HSE gives a (110) thin film of Ta4Nb4Mo (thickness t ≈ 14 Å (ordered-cell indices), Ti substitution at the outermost Nb sites) (remark: doubtful) a work function of 4.2 eV.

HSE gives a (001) thin film of ZrIn2 (approx. thickness 14 Å, Al instead of the outermost In) a work function of 3.9 eV.

GGA-PBEsol gives gallium on the silicon site (Ga_Si) in a sheet of silicon disulfide (x_Ga = 6.25%) a work function of 6.2 eV.

rVV10 predicts that a sheet of TaW2S4Se2 [Cm] (2 layers) (remark: doubtful) has a work function of 5.5 eV.

GGA-PBEsol gives the zirconium ditelluride (010) surface [C2/m] (film thickness 7.7 Å) a work function of 4.7 eV.

GGA-PBEsol gives the Rh2CoAl (110) surface [Fm-3m] (film thickness 6.3 Å) a work function of 4.9 eV.

GGA-PBEsol predicts that the SnHgS2 (10-10) surface [P-3m1] (film thickness 12.6 Å) (remark: doubtful) has a work function of 5.2 eV.

rev-vdW-DF2 gives a sheet of Bi3Se4 [R-3m] (2 layers) a work function of 4.8 eV.